Simulation summary

r2SCAN gives InGeSbO6 (P4_2nm) a position of the strongest Raman peak of 628 cm⁻¹, a percentage contribution of the strongest mode to the total integrated Raman intensity of 27, a Raman efficiency of the strongest peak of 62 ×10⁻⁹ per cm per sr, a summed Raman efficiency ΣS_i (all peaks) of 230 ×10⁻⁹ per cm per sr and a Tr(ε_∞)/3 of 4.19.

r²SCAN+rVV10 and r²SCAN gives ordered Mg0.5Zn0.5Se (R3m) a position of the strongest Raman peak of 54 cm⁻¹, a percentage contribution of the strongest mode to the total integrated Raman intensity of 64, a Raman efficiency of the strongest peak of 89 ×10⁻⁹ per cm per sr, a summed Raman efficiency ΣS_i (all peaks) of 140 ×10⁻⁹ per cm per sr and a Tr(ε_∞)/3 of 5.26.

r2SCAN predicts that CaTeO3 (P2_1) has a position of the strongest Raman peak of 803 cm⁻¹, a percentage contribution of the strongest mode to the total integrated Raman intensity of 19, a Raman efficiency of the strongest peak of 160 ×10⁻⁹ per cm per sr, a summed Raman efficiency ΣS_i (all peaks) of 850 ×10⁻⁹ per cm per sr and a Tr(ε_∞)/3 of 3.28.

r2SCAN predicts that La2O2(CO3) (C2/c) has a position of the strongest Raman peak of 345 cm⁻¹, a percentage contribution of the strongest mode to the total integrated Raman intensity of 18, a Raman efficiency of the strongest peak of 89 ×10⁻⁹ per cm per sr, a summed Raman efficiency ΣS_i (all peaks) of 510 ×10⁻⁹ per cm per sr and a Tr(ε_∞)/3 of 3.62.